crystal & symmetry & method & result \\
\hline
AlMg₄Sc₅ & P4/mmm, #123 & r²SCAN & magnetic moment 0.0 μB/atom \\
Y₈Sb₄AsSe₃ & R3̄m, #166 & r²SCAN+rVV10 & elastic constant (C11) 131 GPa; elastic constant (C12) 36.8 GPa; elastic constant (C13) 53.5 GPa; elastic constant (C33) 118 GPa; elastic constant (C44) 65.0 GPa; elastic constant (C14) -21.2 GPa \\
AlFe₃Li₄O₈ & R3̄m, #166 & HSE06 & sizes of the largest moments within atomic spheres (Fe) 4.03 μB; sizes of the largest moments within atomic spheres (O) 0.33 μB \\
La₂S₆O₂₁ & P1̄, #2 & r²SCAN & gap slope with pressure 154 meV/GPa; calculated gap slope with log volume -5.43 eV; calculated least direct gap slope with log volume -5.43 eV; hydrostatic bulk modulus 35.3 GPa \\
C₁₀H₁₈O₄Pb & P1̄, #2 & r²SCAN+rVV10 shifted to the HSE06 gap & onset of direct absorption at 1 per μm 5.77 eV; calculated onset above band gap 0.20 eV; onset of direct absorption at 10 per μm 5.93 eV; direct absorption at 589 nm 0.00 per μm; efficiency of an ideal solar cell 0.5 μm thick by direct absorption 0.0 % \\
Ce2Hf2O5S2 & I4/mmm & r²SCAN & energy above hull 0.0 meV/atom; cohesive energy 7.11 eV/atom; density 6.75 g/cm³; formation energy with spin-orbit coupling -3.397 eV/atom \\
Cu₃Pt₄Ni & I4/mmm, #139 & r²SCAN & bulk modulus 220 GPa \\
C7H3Cl2N & C2/m & r²SCAN+rVV10 & gap slope with pressure -169 meV/GPa; calculated gap slope with log volume 1.91 eV; calculated least direct gap slope with log volume 0.93 eV; hydrostatic bulk modulus 11.3 GPa \\
Nb₂TeSe₈ & I422, #97 & r²SCAN+rVV10 & bulk modulus 28 GPa \\
CrNaFr₂Cl₆ & Fm3̄m, #225 & r²SCAN+U+rVV10 shifted to the HSE06 gap & onset of direct absorption at 10 per μm 4.32 eV; direct absorption at 589 nm 0.00 per μm; efficiency of an ideal solar cell 0.5 μm thick by direct absorption 0.0 % \\
Mn₅KCl₁₂ & P2₁/m, #11 & r²SCAN+U+rVV10 & states at the Fermi level 0.099 per eV per atom \\
Sr5ZnGa6S15 & Ama2 & r²SCAN & volume 24 Å³/atom \\
YGe₂ & Cmmm, #65 & r²SCAN & nearest neighbours (Ge–Ge) 2.50 Å; nearest neighbours (Y–Ge) 2.99 Å \\
Ir₃NiSc₂ & R3̄m, #166 & r²SCAN & quadrupole coupling size (Ni) 3.77 MHz; highest NQR line (Ni) 1.89 MHz \\
BaAgZn3 & Fmm2 & r²SCAN & resistivity times mean free path along worst axis 26.1 ×10⁻¹⁶ Ω m² \\
YRu2Ga3 & Cmcm & r²SCAN & volume 17 Å³/atom \\